Computed values

We ran PET-MAD-S 1.6 (machine-learned potential) on Tl2GeF6 [Fm-3m] and found that its longitudinal wave speed c$_L$ in a polycrystal is 2.429 km s⁻¹, its polycrystalline transverse sound velocity is 1.363 km s⁻¹ and its θ$_D$ from elastic constants is 174.5 K. When Ga2SSe2 [Cm] is calculated with DFT-LDA, the conduction-band effective mass is 0.15 m0. We ran GGA-PBEsol on RaS2 [C2/c] and found that its polycrystalline shear modulus in the Voigt-Reuss-Hill approximation is 10.84 GPa, its Hill Young's modulus E$_H$ is 29.56 GPa, its Poisson's ratio (Voigt–Reuss–Hill average) is 0.364, its longitudinal wave speed c$_L$ in a polycrystal is 3.100 km s⁻¹, its polycrystalline transverse sound velocity is 1.434 km s⁻¹ and its θ$_D$ from elastic constants is 154.0 K. When TiNbVIr [F$\bar{4}$3m, no. 216] is calculated with SOGGA (remark: doubtful: it includes the strain energy of another functional's geometry), the formation energy from the elements is -0.46 eV atom⁻¹. When the ordered GaP$_{0.6}$As$_{0.4}$ (010) surface [Cm, no. 8] (3.9 Å thin film) is calculated with HSE06 hybrid DFT, the average nearest-neighbour interatomic distance is 2.317 Å, the distance between the top and bottom atomic planes of the slab is 2.611 Å and the smallest interatomic separation is 2.287 Å. We ran SCAN+rVV10 on P replacing N (site 3 of 3) in Ga$_2$NAs [Pm, no. 6] (1-in-6 replacement) (remark: doubtful: it includes the strain energy of another functional's geometry) and found that its substitutional energy is -0.60 eV. We ran HSE06 hybrid DFT on Te replacing S (site 2 of 2) in a sheet of ZrS$_2$I$_2$ (1-in-12 replacement) and found that its electron affinity is 4.35 eV. When Cu substituting for Cd in CdHg3STe3 [R3m] (1 in 4) is calculated with HSE06 hybrid DFT (remark: doubtful: it includes the strain energy of another functional's geometry), the substitutional energy is 1.34 eV. We ran r2SCAN meta-GGA on TiCo$_5$Al$_4$ [P4/mmm, no. 123] (remark: doubtful: the cells may be in different spin or electronic states, so their differences needn't come from the stated change) and found that its electronic DOS in a window of about ±0.4 eV centered on the Fermi energy is 0.609 states/eV per atom and its largest single-site spin moment (m$_{max}$) is 0.000 μB. When Ag replacing Zn in ordered Cd$_{0.5}$Zn$_{0.5}$Te [P3m1, no. 156] (1-in-9 replacement) is calculated with r2SCAN+rVV10, the substitutional energy is 1.34 eV. When a neutral Au antisite on the Pt site in Ba$_6$Pt$_2$Au [P$\bar{3}$1m, no. 162] (27-atom cell, μ$_i$ = μ$_i$(pure element)) is calculated with SG4 (remark: doubtful: it includes the strain energy of another functional's geometry), the energy of formation is 0.34 eV. When Sc$_2$S [P6$_3$mc, no. 186] is calculated with HSE06 hybrid DFT, the electronic DOS in a window of about ±0.4 eV centered on the Fermi energy is 0.730 states/eV per atom. We ran r2SCAN meta-GGA on HfGaAl [P4/nmm, no. 129] and found that its formation energy from the elements is -0.45 eV atom⁻¹. When In3Al2Sb5 [I-4m2] is calculated with MACE-MPA-0+D3(BJ) (machine-learned potential), the formation energy from the elements is -0.05 eV atom⁻¹. When YScIn$_2$N$_4$ [P2/m, no. 10] is calculated with GGA-PBEsol, the unit-cell edge length a is 5.597 Å, the b-axis length is 3.333 Å and the unit-cell parameter c is 5.766 Å. When the Pt$_5$In$_2$ (110) surface [Cccm, no. 66] (11.9 Å thin film) is calculated with HSE06 hybrid DFT, the electronic DOS in a window of about ±0.2 eV centered on the Fermi energy is 0.347 states/eV per atom.